crystal & case & functional & remark & result \\
\hline
CoCp(CO)2 adsorbed on Co/Si-terminated CoSi(100) precovered with 1.9 (Cp) per nm² & 1.56 nm² cell & rev-vdW-DF2 & this method missed its lab check on clean surfaces; an adsorbed state may be short-lived & Ead (negative = bound) -1.98 eV; ΔΔE_ads vs. clean surface (positive = weaker binding) 0.25 eV \\
Ti(N(CH3)2)2Cl2 adsorbed on Al-terminated γ-TiAl(110) precovered with 7.3 CH3 per nm² & 1.37 nm² cell & rev-vdW-DF2 & this method missed its lab check on clean surfaces; the surface itself rearranges; the layer rearranges into a lower form than its reference; an adsorbed state may be short-lived & Ead (negative = bound) -0.46 eV \\